| formula | space group | system | functional | result |
|---|---|---|---|---|
| cubic gadolinium aluminum nitride (Gd₃AlN) | #221 | (100) surface | RPBE | dissociative adsorption barrier of gas-phase H₂ (RPBE) 0.28 eV; RPBE dissociative adsorption energy of H₂ (adjacent fragments) -0.73 eV; H₂ dissociation TS energy (RPBE) 0.28 eV |
| TcCoAl4 | F222 | - | r2SCAN meta-GGA | magnetic moment per atom 0.00 μB per atom |